Calculated properties

Y incorporated on the Al sublattice next to a vacant N site in aluminum nitride (AlN) (charge -1, spin 1, about Cs symmetry, nucleus: Al with 3 N at 1.90 to 1.95 Å, 2.85 Å from the atom with the most spin) was studied in HSE06 (remark: the ground state is unsure), where its e²qQ/h of ²⁷Al equals 5.21 MHz, its asymmetry parameter of the electric-field-gradient (EFG) tensor equals 0.14, its N↑ − N↓ in the atom's Voronoi cell equals 0.281 electrons, its site-projected net spin of s character (PAW sphere) equals 0.030 electrons, its net p-electron spin within the atom's projector augmented-wave sphere equals 0.052 electrons and its d-orbital spin population in the atom's PAW sphere equals 0.014 electrons.